Simulation summary

Calculations on a surface Si atom (bonded to 3 Co and 2 Si, and to F of the adsorbate; 0.1 Å below the adsorbate-free surface's top heavy atom) beside reacted MoF6 (split into F4Mo (on Co and Si) and 2 × F (on Si)) on clean CoSi2(111) surface with Si–Co–Si trilayer termination (surface coverage 0.91 nm⁻²) with r2SCAN+rVV10 (remark: other products may be lower) yield a Si-Co bond length (min) of 2.34 Å, a longest Si-Co bond distance of 2.37 Å, a Si-Si bond distance of 2.50 Å and a substrate–adsorbate bond distance d(Si–F) of 1.60 Å.